Computed values

1. Si(CH3)(OH)2–OSiH3 + HF (aqueous Si–O cleavage, low-k organosilicate cluster model), 1 M etchant, no further explicit water, associative path: ωB97M-V/SMD//B3LYP-D4 (remark: this method missed its lab check) E_elec(RC) rel. to isolated reactants -30.3 kJ mol⁻¹, electronic energy of the first transition state (Si–F bond formation with hydrogen transfer) with respect to the isolated reactants 54.2 kJ mol⁻¹, Eel(adduct intermediate) − Eel(separated reactants) 6.6 kJ mol⁻¹, electronic energy of TS2 (Si-O bond cleavage and H transfer) relative to the separated reactants 58.5 kJ mol⁻¹, electronic energy of the exit-channel complex relative to the separated-reactant asymptote -46.6 kJ mol⁻¹
2. hydrolytic cleavage of the silicon–oxygen bond of the SiO2 model compound Si(OH)2F-OSiH3 by H2O in an aqueous medium, 1 additional explicit water molecule(s), neat water, associative pathway: ωB97M-V/SMD//B3LYP-D4 (remark: this method missed its lab check) E_elec(RC) rel. to isolated reactants -38.1 kJ mol⁻¹, electronic energy ΔE of the first TS (formation of the silicon-oxygen bond) with the isolated reactants as zero -9.6 kJ mol⁻¹, electronic energy of formation of the first intermediate (adduct) from the isolated reactants -18.0 kJ mol⁻¹, ΔE(TS2, 2 H transfers) relative to separated reactants 22.8 kJ mol⁻¹, ΔEel of the Si–O bond-breaking transition state TS3 vs. separated reactants -1.4 kJ mol⁻¹, electronic energy of the exit-channel complex relative to the separated-reactant asymptote -22.3 kJ mol⁻¹
3. aqueous cleavage of the Ge-Ge bond of Ge(OGeH3)(GeH3)2-GeH3 (a cluster model of germanium under its native oxide) by HF, direct reaction in 1 M etchant without forming an adduct, 3 extra explicit solvent waters: ωB97M-V/SMD//B3LYP-D4 (remark: this method missed its lab check) E_elec(RC) rel. to isolated reactants -39.4 kJ mol⁻¹, electronic energy of the first transition state relative to the separated reactants (Ge-F forms, Ge-Ge breaks and H transfer) 80.4 kJ/mol, electronic energy change from the separated reactants to the intermediate in which the bond is broken and the central atom bears a new group 68.8 kJ mol⁻¹, electronic energy change from the isolated reactants to transition state 2 (hydrogen transfer) 75.2 kJ mol⁻¹, electronic energy of the exit-channel complex relative to the separated-reactant asymptote -43.4 kJ mol⁻¹
4. aqueous-phase scission of the silicon–germanium bond in Si(OH)3-Ge(SiH3)3 (a molecular model for SiGe) by the OH⁻ ion, microsolvated by 3 extra waters, 1 mol/L etchant, associative route: ωB97M-V/SMD//B3LYP-D4 (remark: this method missed its lab check) E_elec(RC) rel. to isolated reactants -102.8 kJ mol⁻¹, electronic energy of the first transition state (Si–O bond formation with hydrogen transfer) with respect to the isolated reactants -44.8 kJ mol⁻¹, electronic energy of formation of the first intermediate (adduct) from the isolated reactants -94.5 kJ mol⁻¹, ΔE_elec of the Si–Ge bond-breaking transition state TS2 vs. separated reactants -93.9 kJ mol⁻¹, electronic energy of the second intermediate (bond cleaved, new group on the central atom) relative to the separated reactants -153.2 kJ mol⁻¹, third-step (H transfer) transition-state electronic energy relative to the reactants at infinite separation -99.6 kJ mol⁻¹
5. Ge–Si bond-breaking reaction in the etching of SiGe by aqueous HF2⁻ with NH4⁺, modeled by the Ge(SiH3)3-SiH3 cluster, explicit solvation by 3 extra waters, 1 molar etchant in preassociated form, direct channel, not via an adduct: ωB97M-V/SMD//B3LYP-D4 (remark: this method missed its lab check) E_elec(RC) rel. to isolated reactants -24.9 kJ mol⁻¹, electronic energy of the transition state relative to the separated reactants (Ge-F forms, Si-F forms, Ge-Si breaks and H transfer) 134.1 kJ/mol, electronic energy of the exit-channel complex relative to the separated-reactant asymptote -17.0 kJ mol⁻¹
6. NH3-assisted hydrolysis of the Ge–Si bond in the SiGe cluster model GeH(SiH3)(OH)-SiH3 in aqueous solution, microsolvated by 3 extra waters, 1 mol/L etchant, associative route: ωB97M-V/SMD//B3LYP-D4 (remark: this method missed its lab check) E_elec(RC) rel. to isolated reactants -34.6 kJ mol⁻¹, electronic energy of the first transition state (Ge–O bond formation with hydrogen transfer) with respect to the isolated reactants -4.1 kJ mol⁻¹, electronic energy of formation of the first intermediate (adduct) from the isolated reactants -7.7 kJ mol⁻¹, ΔE_elec of the Ge–Si bond-breaking transition state TS2 vs. separated reactants 58.0 kJ mol⁻¹, electronic energy of the second intermediate (bond cleaved, new group on the central atom) relative to the separated reactants 50.9 kJ mol⁻¹, third-step (H transfer) transition-state electronic energy relative to the reactants at infinite separation 72.0 kJ mol⁻¹
7. breaking of the silicon-silicon bond in Si(OH)3-Si(SiH3)3 (a molecular model of silicon) by the HF2⁻ ion in water, microsolvated by 3 extra waters, 1 mol/L etchant, associative route: ωB97M-V/SMD//B3LYP-D4 (remark: this method missed its lab check) E_elec(RC) rel. to isolated reactants -56.8 kJ mol⁻¹, electronic energy ΔE of the first TS (formation of the silicon-fluorine bond) with the isolated reactants as zero -30.4 kJ mol⁻¹, electronic energy of formation of the first intermediate (adduct) from the isolated reactants -48.2 kJ mol⁻¹, electronic energy of transition state 2, where the silicon–silicon bond breaks, relative to infinitely separated reactants -40.8 kJ mol⁻¹, electronic energy of the second intermediate (bond cleaved, new group on the central atom) relative to the separated reactants -69.8 kJ mol⁻¹, ΔE‡ of TS3 for 3 H transfers, measured from the separated reactants -39.3 kJ mol⁻¹
8. reaction in which H3PO4 cleaves the Ge–N bond of GeF3-NH2, a model fragment of an oxidised germanium nitride surface, in an aqueous medium, microsolvated by 3 extra waters, 1 mol/L etchant, associative route: ωB97M-V/SMD//B3LYP-D4 (remark: this method missed its lab check) E_elec(RC) rel. to isolated reactants -33.0 kJ mol⁻¹, electronic energy of the first transition state (Ge–O bond formation with hydrogen transfer) with respect to the isolated reactants -29.9 kJ mol⁻¹, electronic energy of formation of the first intermediate (adduct) from the isolated reactants -123.0 kJ mol⁻¹, electronic energy of transition state 2, where the germanium–oxygen bond forms, relative to infinitely separated reactants -106.3 kJ mol⁻¹, relative electronic energy of the second intermediate (adduct, separated reactants set to zero) -172.0 kJ mol⁻¹, electronic energy of the third transition state relative to the separated reactants, Ge-N breaks and 3 H transfers -77.3 kJ mol⁻¹
9. NH3-assisted hydrolysis of the Ge–Ge bond in the germanium cluster model Ge(GeH3)2(OH)-GeH3 in aqueous solution, microsolvated by 3 extra waters, 1 mol/L etchant, associative route: ωB97M-V/SMD//B3LYP-D4 (remark: this method missed its lab check) E_elec(RC) rel. to isolated reactants -43.2 kJ mol⁻¹, electronic energy of the first transition state (Ge–O bond formation with hydrogen transfer) with respect to the isolated reactants -3.7 kJ mol⁻¹, electronic energy of formation of the first intermediate (adduct) from the isolated reactants -6.1 kJ mol⁻¹, electronic energy of transition state 2, where the germanium–germanium bond breaks, relative to infinitely separated reactants 35.3 kJ mol⁻¹, electronic energy of the second intermediate (bond cleaved, new group on the central atom) relative to the separated reactants 21.7 kJ mol⁻¹, third-step (H transfer) transition-state electronic energy relative to the reactants at infinite separation 63.9 kJ mol⁻¹
10. the aqueous oxidation of the Ge-H bond of GeH2(GeH3)-H (a cluster model of germanium) by H2O2 with NH3, 3 further explicit waters, etchant at 1 mol/L, its parts already together, one-step oxidation: ωB97M-V/SMD//B3LYP-D4 (remark: this method missed its lab check) E_elec(RC) rel. to isolated reactants -24.6 kJ mol⁻¹, electronic energy of the exit-channel complex relative to the separated-reactant asymptote -391.9 kJ mol⁻¹
11. the aqueous cleavage of the Si-N bond of Si(CH3)3-NHSiH3 (a cluster model of SiCN) by HF with HCl, 3 further explicit waters, etchant at 1 mol/L, its parts already together, direct path with no adduct: ωB97M-V/SMD//B3LYP-D4 (remark: this method missed its lab check) E_elec(RC) rel. to isolated reactants -80.9 kJ mol⁻¹, electronic energy of the transition state relative to the separated reactants, Si-F forms, Si-N breaks and 2 H transfers -50.2 kJ mol⁻¹, electronic energy of the exit-channel complex relative to the separated-reactant asymptote -132.0 kJ mol⁻¹
12. Si–N bond scission by N(CH3)4⁺/OH⁻ in water for the SiH(OH)2-NHSiH3 cluster model of silicon nitride, microsolvated by 3 additional H2O, c(preassociated etchant) = 1 mol/L, associative path: ωB97M-V/SMD//B3LYP-D4 (remark: this method missed its lab check) E_elec(RC) rel. to isolated reactants -80.8 kJ mol⁻¹, electronic energy ΔE of the first TS (formation of the silicon-oxygen bond) with the isolated reactants as zero -32.0 kJ mol⁻¹, Eel(adduct intermediate) − Eel(separated reactants) -75.1 kJ mol⁻¹, relative electronic energy of TS2 (Si–N scission with 2 H transfers, separated reactants = 0) -32.0 kJ mol⁻¹, electronic energy of the exit-channel complex relative to the separated-reactant asymptote -114.0 kJ mol⁻¹
13. the aqueous cleavage of the Hf-N bond of HfF3-NHHf(OH)3 (a cluster model of the oxidised surface of a nitride of Hf) by HF, 3 further explicit waters, etchant at 1 mol/L, a path on which the metal first binds the new group: ωB97M-V/SMD//B3LYP-D4 (remark: this method missed its lab check; includes the metal's uptake of water; the metal may hold too few waters; forms with a further bridge, which can be much lower, were left out) E_elec(RC) rel. to isolated reactants -259.4 kJ mol⁻¹, electronic energy ΔE of the first TS (formation of the hafnium-fluorine bond) with the isolated reactants as zero -229.2 kJ mol⁻¹, electronic energy, with respect to the isolated reactants, of the intermediate with the bond unbroken and a new group other than H2O bound to the metal centre -321.2 kJ mol⁻¹, ΔE_elec of the Hf–N bond-breaking transition state TS2 vs. separated reactants -248.3 kJ mol⁻¹, electronic energy of the exit-channel complex relative to the separated-reactant asymptote -351.6 kJ mol⁻¹
14. aqueous cleavage of the Si-O bond of Si(OH)2F-OH by two HF, microsolvated by 3 additional H2O, c(preassociated etchant) = 1 mol/L, associative path: ωB97M-V/SMD//B3LYP-D4 (remark: this method missed its lab check) E_elec(RC) rel. to isolated reactants -36.3 kJ mol⁻¹, relative electronic energy of TS1 (Si–F formation and 4 H transfers, separated reactants taken as zero) -9.2 kJ mol⁻¹, Eel(adduct intermediate) − Eel(separated reactants) -61.0 kJ mol⁻¹, ΔE_elec of the Si–O bond-breaking transition state TS2 vs. separated reactants -46.8 kJ mol⁻¹, electronic energy of the exit-channel complex relative to the separated-reactant asymptote -87.4 kJ mol⁻¹
15. the aqueous cleavage of the Si-N bond of Si(NH2)3-NH2 (a cluster model of silicon nitride) by HF, 6 further explicit waters, etchant at 1 mol/L, associative path: ωB97M-V/SMD//B3LYP-D4 (remark: this method missed its lab check) E_elec(RC) rel. to isolated reactants -85.5 kJ mol⁻¹, electronic energy ΔE of the first TS (formation of the silicon-fluorine bond) with the isolated reactants as zero -65.4 kJ mol⁻¹, Eel(adduct intermediate) − Eel(separated reactants) -129.7 kJ mol⁻¹, ΔE_elec of the Si–N bond-breaking transition state TS2 vs. separated reactants -91.6 kJ mol⁻¹, electronic energy of the exit-channel complex relative to the separated-reactant asymptote -167.1 kJ mol⁻¹